Simulation summary

ScIn$_2$AlN$_4$ (Cm, monoclinic), (010) face, 5.1 Å slab / DFT (PBE) / CBM depth below vacuum: 3.9 eV
RuTe$_2$ (Pa$\bar{3}$, cubic), neutral antisite ruthenium on the tellurium sublattice, 24-atom host supercell, Te-rich regime / r2SCAN meta-GGA / energy of formation: 4.6 eV
InBP$_2$ (R3m, rhombohedral) / DFT (PBEsol) / a-axis lattice constant: 3.628 Å / c: 18.80 Å
TeO3 (R-3c), (11-20) surface, 12.6 Å film / DFT (PBE) / CBM depth below vacuum: 8.4 eV